Q: What does r2SCAN give for PtGa5Al3O14 (P1)?
A: The density is 6.45 g/cm³, the energy above competing phases is 34 meV/atom and the cohesive energy is 5.32 eV/atom.

Task: estimate the HSE06 result for CdBeTe2 (Pna2_1).
Answer: theoretical band gap 2.74 eV

Q: What does r2SCANh give for ZnAlAsS (R3m)?
A: The theoretical band gap is 2.38 eV.

Task: estimate the r2SCAN result for the (101) surface of Y2FeIr5B2 (P4/mbm).
Answer: work function 3.47 eV